Simulation summary

* La2TeBr2 [R-3m]: r2SCAN+rVV10 difference in %R between polarizations (λ = 555 nm) 3 points